[r2SCAN] B₂Ni₄U (P4₂/mnm): energy of formation = -0.31 eV per atom
[G₀W₀@HSE06] NaBa2VO4(O2) (I4/mcm): least direct gap by G0W0 from HSE06 = 4.92 eV, excess of the least direct gap over the band gap by G0W0 from HSE06 = 0.00 eV
[r²SCAN0] F₆KP (Fm3̄m): net moment = 0.00 μB per atom
[r²SCAN+rVV10] AsCsMn₂S (Cmcm): energy of formation = -0.98 eV per atom